Calculations on cubic Ni-Co-Al compound NiCoAl in F-43m with PBE yield a calculated band gap of 0.00 eV.
Calculations on orthorhombic PdPtTe₂ (palladium platinum telluride) in Pmmm (uniaxial strain ε = -1.5% along [001]) with PBE yield a calculated band gap of 0.00 eV.
Calculations on K2AgSbBr6 in Fm-3m (on the lattice of K2AgSbCl6) with PBEsol yield a calculated band gap of 0.24 eV.
With HSE06, we obtain for monoclinic YBiH₂O₄ in Pm a calculated band gap of 3.79 eV.
With HSE06, we obtain for monoclinic Sc₄InAl₃N₈ (scandium indium aluminum nitride) in C2/m (uniaxial strain ε = +1% along [100]) a calculated band gap of 2.17 eV.
In the lab, HfO2 (monoclinic, P21/c) shows a band gap of 5.8 eV. With PBEsol0, we obtain for cubic HfO₂ a calculated band gap of 5.98 eV.
Calculations on orthorhombic WMoO₆ (tungsten molybdenum oxide) in Pmn2₁ (under biaxial strain of +2% in the (010) plane, other dimensions fixed) with HSE06@PBE yield a calculated band gap of 3.29 eV.
Calculations on monoclinic MnZnCl₂Br₂ in C2/m with r²SCAN yield a calculated band gap of 2.86 eV.
Calculations on a free-standing 2D crystal of NbSeTe (biaxially strained in plane by -1%) with PBEsol yield a calculated band gap of 0.00 eV.
With r²SCAN, we obtain for Sn7C in P-43m (-3% biaxial strain in the (001) plane) a calculated band gap of 0.00 eV.
Calculations on orthorhombic In₂Ga₂Se₃Te in Fmm2 (+5.4% [010]/[001] shear strain) with vdW-DF-C09 (remark: doubtful: so small a gap may close between the k-points) yield a calculated band gap of 0.10 eV.
With PBE0@PBE, we obtain for orthorhombic ZrSi₂O₆ in C222 (under an applied pressure of 1.5 GPa) a calculated band gap of 7.58 eV.
With r²SCAN, we obtain for orthorhombic Ti₃CoPd₂Ge₃ (titanium cobalt palladium germanide) in Amm2 (uniaxial strain ε = -2% along [001]) a calculated band gap of 0.00 eV.
With LAK, we obtain for orthorhombic TaSb₂BiO₁₀ in Amm2 a calculated band gap of 1.46 eV.
In experiments on unstrained Al2S3 (α, P61), the band gap is 4.1 eV (300 K). With HSE06@PBE, we obtain for rhombohedral Al₂S₃ (aluminum sulfide) in R-3c (+1.5% biaxial strain parallel to (0001)) a calculated band gap of 3.41 eV.
With PBE, we obtain for a free-standing 2D crystal of MnI₂ (manganese iodide) a calculated band gap of 1.17 eV.